Computed values

Q: What does PBEsol ΔSCF on r2SCAN+rVV10 geometries give for a surface Al atom (bonded to 10 Al, and to Zn of the adsorbate; 2.3 Å below the adsorbate-free surface's top heavy atom) beside the adsorbed product of the step ZnEt* → Zn* + Et* (earlier: ZnEt2 dissociates at its bond to Et) on uncovered (111) face of aluminum (at a coverage of 0.91/nm²) (remark: its lab check passed, but had no case like this; the product may have lower forms)?
A: The BE(Al 2p3/2) relative to the Fermi edge with single-line experimental calibration is 72.63 eV and the Al 2p3/2 binding energy shift relative to the substrate peak is -0.01 eV.